When the (1 1 0) facet of Y2RhPd (space group Fm-3m) (9.7 Å thick film) is calculated with r²SCAN, the density of states within about 0.2 eV of the Fermi level is 0.549 states/eV per atom.
When the (11-20) facet of ScSe (space group P-6m2) (5.4 Å thick film) is calculated with r²SCAN, the density of states within about 0.2 eV of the Fermi level is 0.753 states/eV per atom.
We ran r²SCAN on the (0001) surface of IrPt3Ni3 (space group R-3) (8.6 Å film) and found that its density of states within about 0.2 eV of the Fermi level is 1.129 states/eV per atom, its spin polarisation near the Fermi level is -34.29 % and its largest spin moment on one atom is 1.011 μB.
When the (0001) facet of HfTa2Nb2 (space group R-3m) (9.5 Å thick film) is calculated with r²SCAN+SOC, the density of states within about 0.2 eV of the Fermi level is 1.349 states/eV per atom.
When the (100) surface of NbRu3 (space group I4/mmm) (7.7 Å film) is calculated with r²SCAN+SOC, the density of states within about 0.2 eV of the Fermi level is 1.083 states/eV per atom.
When a (10-10) film of SrPtZn (about 12 Å thick (on the ordered crystal's own axes), with Ba for the outermost Sr) is calculated with r²SCAN, the density of states within about 0.2 eV of the Fermi level is 0.257 states/eV per atom.
When Hf3Nb2C3N2 (space group I4/mmm) is calculated with GGA-PBEsol, the density of states within about 0.2 eV of the Fermi level is 0.320 states/eV per atom, the shear modulus (Hill average) is 193.9 GPa, the Young's modulus (Hill average) is 474.0 GPa, the elastic constant C11 is 546.0 GPa, the elastic constant C12 is 215.0 GPa and the elastic constant C13 is 112.1 GPa.
When the (11-20) surface of Nb4CuGaC2 (space group P-6m2) (7.8 Å film) is calculated with HSE12s, the density of states within about 0.2 eV of the Fermi level is 0.432 states/eV per atom.
We ran HSE on a (110) film of Sr5MgIn4 (about 9 Å thick, with Ga for the outermost In) and found that its density of states within about 0.2 eV of the Fermi level is 0.707 states/eV per atom.
When a thin (100)-oriented layer of ZrAu2 (thickness ≈ 7 Å) is calculated with r²SCAN, the density of states within about 0.2 eV of the Fermi level is 0.730 states/eV per atom.
When the (110) surface of TaAl (space group I41/amd) (11.1 Å film) is calculated with GGA-PBEsol, the density of states within about 0.2 eV of the Fermi level is 0.750 states/eV per atom.
When the (0001) surface of Ti4Al3 (space group P63/m) (11.2 Å film) is calculated with r²SCAN, the density of states within about 0.2 eV of the Fermi level is 0.912 states/eV per atom.
We ran vdW-DF on the (1 1 0) facet of IrBi2 (space group C2/m) (7.8 Å thick film) and found that its density of states within about 0.2 eV of the Fermi level is 0.586 states/eV per atom.
We ran HSE on Ni3Cu2Ga (space group P-3m1) and found that its density of states within about 0.2 eV of the Fermi level is 0.258 states/eV per atom.
When TiSi (space group Cmcm) is calculated with vdW-DF2, the density of states within about 0.2 eV of the Fermi level is 0.439 states/eV per atom and the mean Fermi velocity is 2.845 10⁵ m/s.
When Nb4W5 (space group I4/mmm) is calculated with GGA-PBEsol, the density of states within about 0.2 eV of the Fermi level is 0.562 states/eV per atom.